First-principles data

monoclinic ordered MoSe0.5Te1.5 in Cm, 2D slab, 3-layer slab / r2SCAN+rVV10 (remark: doubtful) / VBM depth below vacuum: 5.3 eV
YFeF6 in C2/m, (100) surface, 13.1 Å film / HISS / VBM depth below vacuum: 11.5 eV
Bi2Ge2O7 in C2/m, (110) surface, 5.7 Å film / PBEsol / VBM depth below vacuum: 6.6 eV
orthorhombic Ag2HgGeSe2Te2(110) surface in Fmm2, 9.2 Å thick film / HSE06 / VBM depth below vacuum: 5.6 eV
monoclinic PbSnS2(010) surface in C2/m, 8.2 Å thick film / r²SCAN / VBM depth below vacuum: 4.8 eV
tetragonal AgZnVO4(100) surface in I-4, 12.6 Å thick film / PBEsol+U / VBM depth below vacuum: 6.7 eV
cubic NaPbIrH6(110) surface in F-43m, 5.2 Å thick film / r²SCAN / VBM depth below vacuum: 5.0 eV
orthorhombic PdNiTe(010) surface in Pnma, 3.7 Å thick film / r2SCAN+rVV10 / VBM depth below vacuum: 4.6 eV
CdGeN2 in Pna21, (010) surface, 3.4 Å film / r²SCAN / VBM depth below vacuum: 5.8 eV
orthorhombic NaCN4H3O in Pmma, 2D slab, 2-layer slab / HSE06+D3 / VBM depth below vacuum: 7.5 eV
Ag2HgI4 in I-42m, (101) surface, 17.0 Å film / HSE12s / VBM depth below vacuum: 6.7 eV
monoclinic GeTe2(001) surface in C2/c, 14.4 Å thick film / HSE06 (remark: doubtful: this k-mesh is coarse for a metal) / VBM depth below vacuum: 5.8 eV
MgBe2S3 in Cc, (010) surface, 5.5 Å film / HLE17 / VBM depth below vacuum: 7.2 eV
monoclinic Tl4ZrTe4(110) surface in C2/m, 8.1 Å thick film / HSE06 / VBM depth below vacuum: 4.8 eV
trigonal YAgSe2(11-20) surface in P-3m1, 12.1 Å thick film / r²SCAN / VBM depth below vacuum: 5.5 eV
Zn2SiO4 in I-42m, (101) surface, 12.1 Å film / r²SCAN / VBM depth below vacuum: 7.4 eV